Relaxed structures from a DFT study of a free-standing (101) film of 5 cation layers cut from tetragonal (P42/nmc) HfO2; indexed on a 3.6 × 3.6 × 5.2 Å cell, with 2 × (O replaced by 2 F) on each face per 45 Å² cell

They can include metastable forms, forms that only their symmetry keeps from distorting, and reference structures, such as a clean host or a free molecule. Many lattices were held, and may come from another functional. Learned potentials proposed many of the starting structures, and made any amorphous part.

A film (8 F, 20 Hf and 36 O atoms), relaxed in r2SCAN+rVV10:
64
Lattice="7.1306 0 0 3.5653 6.2695 0 0 0 30.1" pbc="T T F"
F 1.893 1.8 6.993
F 5.686 1.23 7.081
F 4.082 5.964 7.797
F 8.849 4.117 8.145
O 3.594 0.088 8.43
O 5.255 3.563 8.39
Hf 1.775 1.171 8.774
Hf 5.162 1.459 8.885
Hf 6.952 4.43 8.951
Hf 3.567 4.492 9.142
O 7.2 2.179 9.379
O 3.288 2.417 9.49
O 5.263 5.62 9.915
O 9.376 5.962 9.854
O 7.378 4.32 10.877
O 5.256 1.766 11.204
O 3.578 4.328 11.203
O 1.725 1.537 11.384
Hf 8.902 5.604 11.832
Hf 3.452 2.415 11.915
Hf 7.081 2.492 11.885
Hf 5.238 5.689 11.982
O 3.568 0.165 12.467
O 7.026 0.288 12.512
O 8.866 3.738 12.788
O 5.565 3.819 12.775
O 3.63 2.331 13.93
O 7.142 2.329 13.994
O 5.289 5.932 14.228
O 8.914 5.851 14.283
Hf 5.364 3.574 14.81
Hf 8.865 3.627 14.832
Hf 3.561 0.444 14.873
Hf 7.078 0.491 14.856
O 7.097 4.511 15.347
O 3.577 4.413 15.472
O 1.829 1.738 15.716
O 5.325 1.734 15.735
O 3.614 0.26 16.94
O 7.066 0.322 16.898
O 8.841 3.926 17.142
O 5.421 3.853 17.162
Hf 3.581 4.659 17.645
Hf 1.811 1.597 17.747
Hf 5.348 1.593 17.832
Hf 7.108 4.708 17.873
O 3.556 2.509 18.079
O 7.178 2.424 18.433
O 5.293 5.993 18.598
O 8.932 5.944 18.776
F 3.818 4.376 19.715
O 6.899 4.552 19.935
O 1.958 1.775 20.137
O 5.263 2.048 20.176
Hf 5.421 5.939 20.635
Hf 7.267 2.613 20.716
Hf 8.855 5.89 20.779
O 7.124 0.421 21.092
Hf 3.555 2.667 21.234
O 9.021 3.988 21.325
O 3.577 0.431 21.459
F 4.866 4.359 21.836
F 6.822 2.719 22.561
F 3.509 2.478 23.107
